Simulation summary

DFT (PBEsol) gives zinc blende aluminum monophosphide a bulk modulus K of 87 GPa. Measurements on it find a bulk modulus of 95 GPa.